1. Ge(SiH3)(OH)2-SiH3 + H2O2 reaction in water (Ge–Si bond oxidation, cluster model of SiGe), explicit solvation by 2 extra waters, 1 molar etchant, oxidation in more than one elementary step: PBE0-D3(BJ)/SMD//B3LYP-D4 (remark: this method missed its lab check; the change with temperature is unreliable; ωB97M-V's barriers for Ge and SiGe are far above those from measured etch rates) lg(k/s⁻¹) per bond from Eyring theory at 80 °C and c(etchant) = 1 mol/L -0.4
2. Li4Ba3Bi4 (Immm), r2SCAN structure, axes a < b < c: r2SCAN (remark: without dispersion, so weakly bound layers or chains may lie too far apart) G/A (ballistic) across (111) 0.0659 ×10¹⁵ S/m²
3. conversion of adsorbed TaCl5 and adsorbed AlH2 into adsorbed TaCl4 and adsorbed AlH2Cl on Al-terminated Al3Ta(110): optB88-vdW//rev-vdW-DF2 (remark: this method puts whole depositions too far uphill; the program warned about an electronic state) reaction energy E_rxn, non-interacting separate adsorbates -1.48 eV
4. Ni in place of one Co atom in the top plane of the ferromagnetic Co(0001) surface: rev-vdW-DF2 vertical position of Ni above the clean surface's outermost atoms 0.04 Å, shift of Ni from its lattice site 0.04 Å, r(Ni–nearest Co) 2.44 Å, Bader charge of the nickel atom -0.15 e, change in the slab's magnetic moment -0.9 μB, maximum host-atom displacement Δr_max 0.01 Å
5. Si0.5Ge0.5(100)-(2×1) with one Cl per dimer atom, after substituting F for 6.5 Cl per nm², removal of one surface atom as SiF3(g), A = 1.23 nm² per surface cell: rev-vdW-DF2//r2SCAN+rVV10 (remark: not checked against measurements; a rebuilt layer, which a real surface needn't reach; an upper bound; one random arrangement of the alloy) E_removal (easiest site found, any ligands from the surface) 2.90 eV
6. Pca2_1 ZrO2 (100) slab in vacuum (2 cation layers), polar axis along c, 2 O per surface replaced by 2 F each, per 26 Å² cell: r2SCAN on r2SCAN+rVV10 geometries (remark: not checked against measurements) surface formation energy (mean of both faces, relative to the crystal and free HF and H2O at 0 K) -1.24 J/m^2, ΔE vs. bulk m-phase (P21/c) and free HF and H2O at 0 K -944.9 meV per cation, E(parent bulk) − E(monoclinic P21/c bulk) 50.0 meV per cation, unsigned vacuum potential jump ΔV_vac between opposite faces 0.00 eV
7. bare Al(100), recoil ejection of Al from the surface, kick 50° from the outward normal at a random open azimuth to the Al atom, which has 8 Al-Al bonds to the surface and is outermost, 1.27 nm² cell at 0 K, one trajectory after a recoil of 7.923 eV: r2SCAN molecular dynamics upward displacement of the Al atom at 81.27 fs 3.53 Å, upward displacement of the Al atom at 98.91 fs 4.03 Å, upward displacement of the Al atom at 121.01 fs 4.51 Å
8. HfGeTe (P4/nmm, No. 129), relaxed using the r2SCAN functional: HSE06 ρλ along the a axis at constant λ 21.1 ×10⁻¹⁶ Ω m², ρ₀λ product along c (constant mean free path approximation) 259 ×10⁻¹⁶ Ω m², ρλ (constant λ, from direction-averaged σ) 30.5 ×10⁻¹⁶ Ω m²
9. a-SiO2 (4.1 OH/nm²), reaction O-[C8H11O2Si]* + HfCp(NMe2)3 → O-Hf(C5H5)(NMe2)2* + [C8H11O2Si]NMe2 (HfCp(NMe2)3 = (cyclopentadienyl)tris(dimethylamido)hafnium) at a full inhibitor layer of trimethoxy(phenyl)silane (bound by SiPh(OMe)3 + H* → SiC8H11O2* + CH4O; 2.1 per nm²), slab cell with a surface area of 1.45 nm²: HSE06-D3(BJ)//r2SCAN+rVV10 (remark: not checked against measurements; one patch of a glass that a learned potential made; the slab has a lower form) TS energy relative to separated reactants 1.84 eV, activation energy Ea referenced to the adsorbed state 2.64 eV, ΔE, separated reactants → adsorbed products 0.98 eV, reaction energy including product desorption, relative to the separated reactants -0.21 eV
10. β-Si3N4, Sb dopant on a Si site, net magnetization 1 μB (q = -2), 0 μB (q = -3): HISS (remark: it has rearranged away from the named sites; one vibration describes it poorly; such barriers missed their lab check, and real ones can be far lower) classical barrier for electron capture at charge state -2 (configuration-coordinate diagram) 0.06 eV, ΔEb for e⁻ capture (Marcus), initial charge state -2 0.06 eV
11. elementary step SiHCl2* → SiHCl* + Cl* on Si-terminated MoSi2(10-11) (hexagonal phase): harmonic transition-state theory on r2SCAN+rVV10//rev-vdW-DF2 (remark: the same calculation in rev-vdW-DF2 missed its lab check on barriers) lg(k_fwd/s⁻¹) at 200 °C 11.6, lg(k_fwd/s⁻¹) at 300 °C 11.7, lg(k_fwd/s⁻¹) at 400 °C 11.8, 300 °C reverse rate constant per site at unit coverages, log10(k/s⁻¹) 4.6
12. SiF on Mo(321), lateral cell area: 1.11 nm²: r2SCAN+rVV10//rev-vdW-DF2 average formation energy per adsorbate at a coverage of 11.7 nm⁻², relative to gas-phase HF, SiH4 and H2 -2.60 eV
13. gas-phase abstraction pathway from SiH(CH3)3 + OH to SiH(CH2)(CH3)2 + H2O: ωB97M-V//ωB97X-D3(BJ) (remark: this method missed its lab check on activation energies) Δ‡H at 298 K (doublet PES, referenced to separated reactants) 0.9 kJ mol⁻¹
14. gas-phase reaction [HfCl4]2 → 2 HfCl4: a collision-limit estimate on ωB97M(2)//PBE0-D3(BJ) (remark: not checked against measurements) upper-limit estimate of log10(k∞ / s⁻¹) at T = 200 °C 12.9
15. tetragonal ZrO2 in P42/nmc with Gd at 6.25% and Ti at 3.12% of the cation sites and O vacancies at 1.56% of the O sites for charge neutrality, σ = 0, single SQS configuration, Zr29Gd2TiO63: r2SCAN (remark: not checked against measurements) average high-frequency dielectric constant ε∞ 5.04
16. amorphous indium gallium zinc oxide with an atomic ratio of In:Ga:Zn = 2:3:1, In atom (bonded to 6 O; to 5 O without the defect; 3.72 Å from the defect) at an O vacancy holding one H (charge -1; as H on metal; the missing O was bonded to 1 In and 2 Ga; nearest metals Ga at 1.6 Å, Ga at 2.2 Å, In at 2.5 Å, Ga at 2.7 Å and Ga at 3.5 Å): LAK on r2SCAN geometries (remark: such values missed their lab check, which had only other elements; a learned potential made the glass; it may ionize in a larger cell; metals trap two of the electrons, and in HSE06 such forms are almost never as stable as charge +1) C_Q (e²qQ/h) of ¹¹⁵In -105 MHz
17. Si–Si oxidation reaction between the HO2⁻ anion and the SiH2(OH)–Si(SiH3)3 molecular cluster model of silicon in water, explicit solvation by 3 extra waters, 1 molar etchant, oxidation in more than one elementary step: r2SCAN-D4/SMD//B3LYP-D4 (remark: this method missed its lab check; the change with temperature is unreliable) lg(k/s⁻¹) per bond from Eyring theory at 80 °C and c(etchant) = 1 mol/L 7.0
18. Ti-doped InGaZnO4 (R3m, 25% of Ga sites substituted, 3.1×10²¹ cm⁻³), Ga and Zn ordered into separate layers, periodic impurities in the neutral charge state, lattice vectors from r2SCAN before doping, SOC off: TASK on r2SCAN geometries (remark: not checked against measurements; dopant states pin the Fermi level, so the carrier count is an estimate) VBM shift upon doping, with host-core alignment -0.099 eV, unfolded weight at the valence band edge Ev 97 %, percentage contribution of titanium to the valence band maximum (VBM) 0.9 %, energy of the minority-spin valence band edge relative to the majority-spin edge 0.007 eV, CBM shift upon doping, with host-core alignment 0.163 eV, spectral weight retained by the conduction band edge 94 %
19. polar orthorhombic (Pca21) Hf0.5Zr0.5O2 with B on 12.5% of the cation sites and compensating vacancies on 3.12% of the O sites, stress-free, one quasi-random Hf14Zr14B4O62 cell: LDA (remark: not checked against measurements) average high-frequency dielectric constant ε∞ 4.93
20. Ru (0001), bare, reaction Ru(EtCp)2 → C14H17Ru* + H* (by C-H scission; Ru(EtCp)2 = bis(ethylcyclopentadienyl)ruthenium) at a full inhibitor layer of pivalic acid (bound by tBuCOOH → C5H9O2* + ½ H2; 3.8 per nm²), less one molecule per cell,, slab cell with a surface area of 1.57 nm²: r2SCAN+rVV10 (remark: not checked against measurements; a higher saddle may lie on the way; an unconfirmed saddle; the inhibitors move aside, over an unknown barrier) TS energy relative to separated reactants 0.22 eV, activation energy Ea referenced to the adsorbed state 0.88 eV, change in transition-state energy on inhibition, inhibited minus uninhibited, most favourable site on each surface 2.51 eV
21. elementary step H2O(ads) + Cl(ads) → HCl(ads) + OH(ads) on the Si-terminated (111) surface of NiSi2: RPBE//rev-vdW-DF2 (remark: not checked against measurements) reaction energy E_rxn, non-interacting separate adsorbates 0.11 eV
22. an isolated pair of neutral Cr and Br atoms, lowest electronic state found: scalar-relativistic r2SCAN HOMO level at 0.25 Å separation -2.48 eV, HOMO level at 0.3 Å separation -3.78 eV, HOMO level at 0.35 Å separation -2.62 eV, HOMO level at 0.4 Å separation -2.49 eV, HOMO level at 0.45 Å separation -2.30 eV, HOMO level at 0.5 Å separation -2.20 eV
23. substitution equilibrium [Mn(H2O)6]³⁺ + Cl⁻ ⇄ [MnCl(H2O)5]²⁺ + H2O in aqueous medium: PBE0-D3(BJ)/SMD//B3LYP-D4 with no outer waters (remark: the same calculation in ωB97M-V/SMD missed its lab check; the method's mean absolute error on like measurements is 8.8 log units) log10 of the stability constant at 25 °C 17.4
24. Dy/F co-substituted anatase TiO2 with 1 Dy on the Ti sublattice and 1 F on the O sublattice per 8 f.u., most stable of the configurations considered, cell and ions relaxed without stress, Cm (No. 8), a ≤ b along the ideal anatase axes: r2SCAN+rVV10 (remark: this method missed its lab check; the anatase cell is probably only metastable; the cell is polar, so this may be a frozen ferroelectric's response) frequency of the a-polarised soft phonon 134 cm^-1, soft-mode frequency along the b axis 43 cm^-1, soft TO mode frequency for E ∥ c 343 cm^-1, soft-mode dielectric strength normalised to the sum over all polar phonons (E ∥ a) 0.11, soft-mode dielectric strength normalised to the sum over all polar phonons (E ∥ b) 0.13, proportion of the ionic dielectric response along c arising from the soft phonon 0.11